{"formula": "Hf2Pt9Al", "sg": "P4/mmm, #123", "xc": "DFT (r2SCAN)", "nearest neighbours (Pt–Al) [Å]": 2.76, "nearest neighbours (Pt–Pt) [Å]": 2.76, "nearest neighbours (Hf–Pt) [Å]": 2.80}
{"formula": "BaCaGa4", "sg": "Immm", "xc": "DFT (r2SCAN)", "nearest neighbours (Ga–Ga) [Å]": 2.49, "nearest neighbours (Ca–Ga) [Å]": 3.45, "nearest neighbours (Ba–Ga) [Å]": 3.47}
{"formula": "ScPd2In3", "sg": "Pmc2_1, #26", "xc": "DFT (r2SCAN)", "nearest neighbours (Pd–In) [Å]": 2.68, "nearest neighbours (Sc–Pd) [Å]": 2.80}
{"formula": "Na7Ba14CaN6", "sg": "R-3c", "xc": "r2SCAN+rVV10", "nearest neighbours (Ba–N) [Å]": 2.46, "nearest neighbours (Ca–N) [Å]": 2.54, "nearest neighbours (Na–Na) [Å]": 3.48}
{"formula": "C14H13Cl2NO4", "sg": "P-1, #2", "xc": "r2SCAN+rVV10", "nearest neighbours (H–O) [Å]": 0.99, "nearest neighbours (H–N) [Å]": 1.02, "nearest neighbours (C–H) [Å]": 1.08, "nearest neighbours (C–O) [Å]": 1.21, "nearest neighbours (C–C) [Å]": 1.33, "nearest neighbours (C–N) [Å]": 1.46}
{"formula": "La5InGa2", "sg": "I4/mcm, #140", "xc": "DFT (r2SCAN)", "nearest neighbours (Ga–Ga) [Å]": 2.70, "nearest neighbours (La–Ga) [Å]": 3.26, "nearest neighbours (La–In) [Å]": 3.42}
{"formula": "V3Mn4Co", "sg": "P4/mmm, #123", "xc": "DFT (r2SCAN)", "nearest neighbours (Mn–Co) [Å]": 2.50, "nearest neighbours (V–Mn) [Å]": 2.55}
{"formula": "BaLuFe4O7", "sg": "P2_1, #4", "xc": "r2SCAN+U", "nearest neighbours (Fe–O) [Å]": 1.88, "nearest neighbours (Lu–O) [Å]": 2.19, "nearest neighbours (Ba–O) [Å]": 2.72}
{"formula": "TaFeAs", "sg": "F-43m, #216", "xc": "DFT (r2SCAN)", "nearest neighbours (Fe–As) [Å]": 2.45, "nearest neighbours (Ta–Fe) [Å]": 2.45}
{"formula": "SrSO4", "sg": "I41/a", "xc": "DFT (r2SCAN)", "nearest neighbours (S–O) [Å]": 1.48, "nearest neighbours (Sr–O) [Å]": 2.62}
{"formula": "CuCoIrS4", "sg": "Imma, #74", "xc": "DFT (r2SCAN)", "nearest neighbours (Cu–S) [Å]": 2.26, "nearest neighbours (Co–S) [Å]": 2.27, "nearest neighbours (Ir–S) [Å]": 2.35}
{"formula": "V6MoFe5", "sg": "Immm, #71", "xc": "DFT (r2SCAN)", "nearest neighbours (V–Fe) [Å]": 2.52, "nearest neighbours (V–Mo) [Å]": 2.58}
{"formula": "V3Cr8Al", "sg": "P3m1, #156", "xc": "DFT (r2SCAN)", "nearest neighbours (Cr–Cr) [Å]": 2.29, "nearest neighbours (V–Cr) [Å]": 2.73, "nearest neighbours (Cr–Al) [Å]": 2.76}
{"formula": "RuRh5B4", "sg": "C2/m, #12", "xc": "DFT (r2SCAN)", "nearest neighbours (Rh–B) [Å]": 2.06, "nearest neighbours (Ru–B) [Å]": 2.19}
{"formula": "ordered Mg0.2Cd0.8O", "sg": "I4/mmm, #139", "xc": "DFT (r2SCAN)", "nearest neighbours (Mg–O) [Å]": 2.14, "nearest neighbours (Cd–O) [Å]": 2.24}
{"formula": "C2H5N5", "sg": "P2_1/c, #14", "xc": "r2SCAN+rVV10", "nearest neighbours (H–N) [Å]": 1.02, "nearest neighbours (C–H) [Å]": 1.08, "nearest neighbours (C–N) [Å]": 1.30}
{"formula": "Rb3AgHg2F9", "sg": "P-3m1", "xc": "DFT (r2SCAN)", "nearest neighbours (Ag–F) [Å]": 2.20, "nearest neighbours (Hg–F) [Å]": 2.25, "nearest neighbours (Rb–F) [Å]": 3.13}
{"formula": "NaTl3Cl6", "sg": "P2_1/c, #14", "xc": "r2SCAN+rVV10", "nearest neighbours (Tl–Cl) [Å]": 2.60, "nearest neighbours (Na–Cl) [Å]": 2.73}
{"formula": "Ba3P2Se8", "sg": "P-3m1, #164", "xc": "r2SCAN+rVV10", "nearest neighbours (P–Se) [Å]": 2.16, "nearest neighbours (Ba–Se) [Å]": 3.17}
{"formula": "NiSeS", "sg": "P3m1, #156", "xc": "r2SCAN+rVV10", "nearest neighbours (Ni–S) [Å]": 2.28, "nearest neighbours (Ni–Se) [Å]": 2.36}
{"formula": "PtInAl", "sg": "Pnma, #62", "xc": "DFT (r2SCAN)", "nearest neighbours (Pt–Al) [Å]": 2.53, "nearest neighbours (Pt–In) [Å]": 2.83}
{"formula": "Ni2Zn5", "sg": "P4/mbm", "xc": "DFT (r2SCAN)", "nearest neighbours (Ni–Zn) [Å]": 2.52, "nearest neighbours (Zn–Zn) [Å]": 2.54}
{"formula": "WRh2", "sg": "Pnma, #62", "xc": "DFT (r2SCAN)", "nearest neighbours (W–Rh) [Å]": 2.66}
{"formula": "Ce(SO4)(OH)", "sg": "P2_1/c, #14", "xc": "r2SCAN+U", "nearest neighbours (H–O) [Å]": 0.97, "nearest neighbours (S–O) [Å]": 1.46, "nearest neighbours (Ce–O) [Å]": 2.41}
{"formula": "Rb2PaNpTe4", "sg": "P2/m", "xc": "r2SCAN+rVV10", "nearest neighbours (Pa–Te) [Å]": 3.15, "nearest neighbours (Np–Te) [Å]": 3.17, "nearest neighbours (Rb–Te) [Å]": 3.60}
{"formula": "Sr8P5Se", "sg": "I-4, #82", "xc": "r2SCAN+rVV10", "nearest neighbours (Sr–P) [Å]": 3.03, "nearest neighbours (Sr–Se) [Å]": 3.10}
{"formula": "Bi25MnO40", "sg": "C2, #5", "xc": "r2SCAN+U", "nearest neighbours (Mn–O) [Å]": 1.69, "nearest neighbours (Bi–O) [Å]": 2.06}
{"formula": "LiMgScF6", "sg": "P4_2nm, #102", "xc": "DFT (r2SCAN)", "nearest neighbours (Mg–F) [Å]": 1.98, "nearest neighbours (Sc–F) [Å]": 2.02, "nearest neighbours (Li–F) [Å]": 2.03}
{"formula": "Y3Ni7Zn2", "sg": "R-3m, #166", "xc": "DFT (r2SCAN)", "nearest neighbours (Ni–Zn) [Å]": 2.45, "nearest neighbours (Ni–Ni) [Å]": 2.47, "nearest neighbours (Y–Ni) [Å]": 2.87, "nearest neighbours (Y–Zn) [Å]": 2.93}
{"formula": "Sr4ZnGa3", "sg": "Imm2, #44", "xc": "DFT (r2SCAN)", "nearest neighbours (Ga–Ga) [Å]": 2.65, "nearest neighbours (Zn–Ga) [Å]": 2.68, "nearest neighbours (Sr–Zn) [Å]": 3.24, "nearest neighbours (Sr–Ga) [Å]": 3.28}
{"formula": "LaCo3CuC", "sg": "P6/mmm, #191", "xc": "DFT (r2SCAN)", "nearest neighbours (Co–C) [Å]": 1.96, "nearest neighbours (Co–Cu) [Å]": 2.53, "nearest neighbours (La–Co) [Å]": 2.86, "nearest neighbours (La–Cu) [Å]": 2.96}
{"formula": "HgH2F5", "sg": "P1, #1", "xc": "r2SCAN+rVV10", "nearest neighbours (H–F) [Å]": 1.01, "nearest neighbours (Hg–F) [Å]": 2.00}